Compound & Symmetry & System & Method & Remark & Result \\
\hline
CaMgY$_2$(110) & P4/mmm, no. 123 & 5.3 Å thin film & DFT-HSE06 & - & density of states N(E) averaged over approximately E$_F$ ± 0.2 eV 0.695 states/eV per atom \\
Ca$_2$VO$_3$ & C2/m, no. 12 & neutral calcium vacancy, supercell size: 48 atoms & MS-PBEl & - & calculated max. energy gap near E$_F$ 1.505 eV; calculated occupied-unoccupied gap 0.018 eV \\
WRu5Si4 & P4/mmm & neutral Ru vacancy (8-fold site), 40-atom cell & DFT-r2SCAN & - & mean radial displacement of the defect's first coordination shell (positive outward) -0.030 Å; maximum change in position of a host atom 0.037 Å \\
NbSn2S4Se2 & C2/m & - & TM & - & calculated band gap E$_g$ 0.00 eV \\
Ti$_4$Nb$_4$Ir(110) & I4/mmm, no. 139 & 13.6 Å thin film & vdW-DF2 & - & calculated band gap E$_g$ 0.00 eV \\
Hf3N2O3 & Cm & Se substituting for N (site 1 of 4), 1 in 8 & DFT-HSE06 & - & calculated occupied-unoccupied gap 1.271 eV; net spin magnetisation per cell 1 μB; largest local spin magnetic moment μ$_{spin}$ 0.167 μB \\
Ba$_3$Zn$_2$P$_4$(010) & C2/m, no. 12 & 8.6 Å thin film & r2SCAN+D3(BJ)-ATM & - & ionization potential (IP) 2.75 eV \\
LaPdAuGe$_2$(100) & P4/nmm, no. 129 & 4.4 Å thin film & N12 & - & vacuum work function 3.75 eV \\
Ca$_2$MgO$_3$ & P-3m1, no. 164 & arsenic at the oxygen position (next to 3 Ca and 3 Mg), 1 out of 12 & DFT (LDA) & - & net spin magnetisation per cell 1 μB; largest local spin magnetic moment μ$_{spin}$ 0.637 μB \\
La$_2$Pd$_2$In(100) & P4/mbm, no. 127 & 7.8 Å thin film & MVS & - & vacuum work function 2.63 eV \\
In$_5$NP$_4$(11-20) & R3m, no. 160 & 6.1 Å thin film & DFT-r2SCAN & - & mean nearest-neighbour distance 2.405 Å; distance between the top and bottom atomic planes of the slab 4.686 Å; closest atom–atom distance 2.076 Å \\
ScNi$_3$PtAu & R3m, no. 160 & - & DFT-HSE06 & - & density of states N(E) averaged over approximately E$_F$ ± 0.4 eV 0.495 states/eV per atom \\
Ti3MoCo2 & P4/mmm & (101) surface, 11.4 Å film & HISS & - & density of states N(E) averaged over approximately E$_F$ ± 0.2 eV 0.448 states/eV per atom \\
NbV$_2$Ir$_5$ & Amm2, no. 38 & - & DFT (LDA) & doubtful: it includes the strain energy of another functional's geometry & ΔH$_{mix}$ relative to V$_3$Ir$_5$ (Amm2) and Nb$_3$Ir$_5$ (Amm2) 4.293 meV per atom \\
fluorite-type PtSn2 & Fm-3m & Cd substituting for Pt, 1 in 8 & r2SCAN+SOC & doubtful & density of states N(E) averaged over approximately E$_F$ ± 0.4 eV 0.405 states/eV per atom \\
BaMgAu$_2$Cd & C2, no. 5 & - & DFT-r2SCAN & - & density 8.709 g/cm^3; mean nearest-neighbour distance 2.913 Å; cell parameter a 6.354 Å; length of lattice vector b 19.03 Å; lattice parameter c 7.066 Å; cell angle beta (conventional cell) 116.6 deg \\
Rh4Ni5 & I4/mmm & - & DFT-r2SCAN & - & magnetic moment 0.84 μB/atom \\
C15 NbCo2 & Fd-3m & La substituting for Nb, 1 in 8 & DFT-r2SCAN & - & cell parameter a 6.754 Å; mean dopant-site bond length (CN = 16) 2.950 Å; relative variation of the volume per atom 3.626 % \\
Rh2CuSi & P4/mmm & Ga substituting for Si, 1 in 8 & DFT-HSE06 & - & substitution energy 0.79 eV \\
Fe$_3$Al$_5$(110) & P4/mmm, no. 123 & 4.1 Å thin film & DFT-HSE06 & - & magnetic moment 0.86 μB/atom \\
Li$_2$VGeO$_5$ & P4/nmm, no. 129 & - & HISS & - & calculated occupied-unoccupied gap 4.954 eV; largest local spin magnetic moment μ$_{spin}$ 0.777 μB \\
ZrTi2Fe3 & P4/mmm & neutral Ti vacancy, 54-atom cell & AM05 & doubtful & density of states N(E) averaged over approximately E$_F$ ± 0.4 eV 0.633 states/eV per atom \\
Hf$_2$ZrS$_3$Se$_3$ & P31m, no. 157 & - & rVV10 & - & stiffness matrix element C13 11.28 GPa; stiffness matrix element C33 42.70 GPa; stiffness matrix element C44 10.30 GPa; ν (Hill average) 0.239 \\
MgRhZn & I4/mmm, no. 139 & - & DFT (LDA) & doubtful: it includes the strain energy of another functional's geometry & E$_f$ -0.31 eV atom⁻¹ \\